Computed values

When AuC2N3 [Cmcm, #63] (-2.4% biaxial strain in the (001) plane) is calculated with rev-vdW-DF2, the calculated band gap is 2.29 eV.
We ran DFT-HSE06 on CsRbS [P4_2/mmc, #131] and found that its calculated band gap is 2.69 eV.
When MoIr2Cu [P4/mmm] is calculated with DFT-HSE06, the calculated band gap is 0.00 eV.
We ran GW (G₀W₀@r²SCAN) on NaAg2BiBr3Cl3 [P1, #1] and found that its calculated band gap is 4.23 eV.
We ran DFT-HSE06 on W2AlNi [Pmm2] and found that its calculated band gap is 0.00 eV.
We ran DFT-r2SCAN on Sn7Ge3Si2 [P3m1, #156] and found that its calculated band gap is 0.00 eV.
We ran DFT-HSE06 on GaAlB2As3P [Pm, #6] and found that its calculated band gap is 1.14 eV.
We ran DFT-HSE06 on Mg3STe2 [P-3m1] and found that its calculated band gap is 1.11 eV.
When Zn2SnSiN4 [I-4, #82] (+1% biaxial strain in the (001) plane) is calculated with DFT-HSE06, the calculated band gap is 2.71 eV.
When CaMgAsCl [R-3m, #166] (at 1.5 GPa) is calculated with LDA (VWN), the calculated band gap is 1.81 eV.
When CuAu-ordered Ga0.5Al0.5N is calculated with DFT-r2SCAN, the calculated band gap is 3.36 eV.
We ran DFT-HSE06 on Ga4AsPSb2 [I-4, #82] (+1.5% uniaxial strain along [100], other dimensions held) and found that its calculated band gap is 1.09 eV.
When NaAgF6 [R-3, #148] is calculated with DFT (LDA), the calculated band gap is 1.53 eV.
We ran r²SCAN-L on NiPtB2 [I-4m2, #119] (at 4.5 GPa) and found that its calculated band gap is 0.00 eV.
When Na3Ca3AsSb2 [P-62m] is calculated with RS-DDH, the calculated band gap is 1.85 eV.
We ran BLYP+D3(BJ) on ordered In0.2Al0.8P [R3m, #160] (+1% biaxial strain in the (0001) plane, other dimensions held) and found that its calculated band gap is 1.34 eV.
We ran DD-r²SCANH on ScInAl2N4 [P-4m2, #115] and found that its calculated band gap is 3.52 eV.
When RuB [P-6m2] is calculated with WC, the calculated band gap is 0.00 eV.
We ran DFT (LDA) on SbS2 [C2/m, #12] (+0.5% biaxial strain in the (001) plane) and found that its calculated band gap is 0.38 eV.
We ran HSE03 on VSe2 [P63/mmc] (on the lattice of VS2) and found that its calculated band gap is 0.00 eV.
We ran LMBJ on Y2In2AlN5 [R-3m, #166] and found that its calculated band gap is 2.42 eV.
When BaLaF5 [C2/c, #15] is calculated with HISS+SOC, the calculated band gap is 10.29 eV.
When GaAl2P3 [P3m1, #156] (at 4 GPa) is calculated with DD-PBE0, the calculated band gap is 2.09 eV.
When Hf3TaS6Se2 [C2/m, #12] is calculated with r²SCAN+rVV10, the calculated band gap is 0.00 eV.
When SiGe [Pmma] (+4.5% biaxial strain in the (010) plane, other dimensions held) is calculated with revM11 (remark: doubtful: the step to a band edge, which was taken from another method's bands, may not hold here), the calculated band gap is 3.97 eV. As measured, Si0.5Ge0.5 (alloy, amorphous) has an optical gap of 1.43 eV (film, hydrogenated a-Si,Ge:H, about 50 at.% Ge, magnetron sputtered, Tauc plot).
We ran DFT-PBEsol on BaPdSiGe2 [I4mm, #107] and found that its calculated band gap is 0.00 eV.
When AlB2P2As [I-4m2, #119] (+3% biaxial strain in the (100) plane) is calculated with DFT-r2SCAN, the calculated band gap is 0.70 eV.
When MnFePtAl [F-43m, #216] is calculated with DFT-HSE06, the calculated band gap is 0.00 eV.
We ran v2-sregTM on Cu2OSe [I-42d, #122] and found that its calculated band gap is 0.00 eV.
When MgAs2O6 [P-31m, #162] is calculated with DFT-HSE06, the calculated band gap is 5.46 eV.
We ran DFT-HSE06 on HfGeO4 [Pmmm, #47] and found that its calculated band gap is 3.05 eV.
When Hg3Cd5S5Se3 [P3m1, #156] (on the lattice of Hg3Zn5S5Se3) is calculated with rSCAN, the calculated band gap is 0.47 eV.